DFT results

crystal	symmetry	method	average volume per atom [A^3/atom]
Ge₃Si	C2/m, #12	Tersoff (force field)	21.9
Al₂NiCo	Pmmm, #47	MEAM (force field)	11.8